Computed values

1. Zn3Hg3Se5Te (space group P3m1, #156): PET-OMAD-S (machine-learned potential) volume 26.3 Å³ per atom
2. HfZr2Cu (space group P4/mmm, #123), +1.6% biaxial strain in the (001) plane: LDA volume 18.9 Å³ per atom
3. Ag2CuAsS4 (space group I-42m, #121): MACE-MPA-0 (machine-learned potential) elastic constant C44 20.95 GPa, Poisson's ratio (Hill average) 0.368, longitudinal speed of sound in a polycrystal 3.961 km/s, transverse speed of sound in a polycrystal 1.808 km/s, elastic Debye temperature 217.8 K
4. ZrTiPt2Si2 (space group P-4m2), -2.4% biaxial strain in the (100) plane: PBEsol (remark: doubtful) mean electronic relative permittivity 17.28, long-wavelength refractive index (mean over directions) 4.157
5. Ta2V2CN (space group P3m1, #156): PBEsol resistivity times mean free path, ρλ (in the basal plane) 12.39 10⁻¹⁶ Ω m², resistivity times mean free path, ρλ (along c) 12.30 10⁻¹⁶ Ω m², Poisson's ratio (Hill average) 0.280, longitudinal speed of sound in a polycrystal 6.170 km/s, transverse speed of sound in a polycrystal 3.409 km/s, elastic Debye temperature 493.8 K
6. Rb3AsSe4 (space group I-43m): vdW-DF2 hole mass (harmonic mean over directions) 1.670 m_e
7. CdMgSe2 (space group Pmc2_1, #26): HSE12s theoretical band gap 2.61 eV
8. Be3MgSeTe3 (space group R3m, #160): PBEsol volume 23.1 Å³ per atom
9. ScGaAl2N4 (space group Cmmm, #65), +0.75% uniaxial strain along [100]: HSE06 volume 9.4 Å³ per atom
10. InB2As3 (space group Imm2, #44), on the lattice of GaB2As3: HSE06 theoretical band gap 0.53 eV
11. Mg2NiAg (space group Fm-3m, #225): BEEF-vdW formation energy -0.16 eV per atom
12. HgGa2S2Se2 (space group C2): PBEsol (remark: doubtful) static dielectric constant 12.5
13. CuHg3Al8 (space group Pm-3m, #221): PBEsol (remark: doubtful) density of states within about 0.4 eV of the Fermi level 0.278 states/eV per atom, energy of mixing from HgAl2 and CuAl2 in the Fm-3m structure -3.992 meV/atom
14. PbSbO2I (space group P2_1/m, #11): SevenNet-0+D3(BJ) (machine-learned potential) (remark: doubtful: it relaxed to a cell whose proportions differ from the given one's by over 8%) formation energy -1.27 eV per atom
15. MgScRh (space group I4mm, #107): r2SCAN (remark: without LO-TO splitting) highest zone-center phonon frequency 315 cm⁻¹
16. stannite-type Cu2CdSiTe4: r2SCAN+D3(BJ) theoretical smallest direct gap 0.806 eV
17. BeZnSe2 (space group R-3m, #166): r2SCAN lowest optical phonon at the zone centre (negative if imaginary) -133.2 cm⁻¹
18. SnGe4C (space group I-4m2, #119), +1.5% biaxial strain in the (001) plane: r2SCAN (remark: doubtful: the average over energy may be far from the value at the Fermi level itself, and can even change the other way) density of states within about 0.2 eV of the Fermi level 0.166 states/eV per atom
19. beryllium telluride (space group F-43m, #216), +2.25% shear strain between [110] and [001]: MACE-MPA-0+D3(BJ) (machine-learned potential) energy relative to the unstrained cell 1.888 meV/atom, shear stress 1.203 GPa
20. Ti5Co (space group P4/mmm, #123): PBEsol lowest optical phonon at the zone centre (negative if imaginary) 100.5 cm⁻¹
21. KBi2NbO6 (space group C2/m, #12): r2SCAN theoretical band gap 3.30 eV
22. Ta3N (space group P-6m2, #187): PET-MAD-S 1.6 (machine-learned potential) volume 14.7 Å³ per atom
23. Ga2PSb (space group P3m1), +1% uniaxial strain along [1-100], other dimensions held: r2SCAN+SOC theoretical band gap 0.00 eV
24. TiZrSnSe6 (space group R3), on the lattice of HfZrSnSe6: r2SCAN+rVV10 mean distance to the nearest neighbour 2.622 Å, mean distance from the Ti site to its 6 nearest neighbours 2.595 Å